First-principles data

Compound; Space group; System; Theory; Remark; Result
In4Al2P3SbAs2; R3; -; PBEsol; doubtful: the gap is so narrow that the bands may be inverted; CBM effective mass 0.06 m₀
Y7Ga3N2; P2/m; In substituting for Ga (12-fold site), 1 in 6; r²SCAN+SOC; -; substitutional energy -0.21 eV
Mo2Sn2Se5S3; Pm; -; PBEsol; -; electronic density of states near the Fermi level (within about 0.4 eV) 0.394 states/eV per atom
FeNi5; P4/mmm; -; LDA; -; "electronic density of states near the Fermi level (within about 0.2 eV) 1.373 states/eV per atom; spin polarization around the Fermi energy -71.76 %; maximum local spin moment 2.495 Bohr magnetons"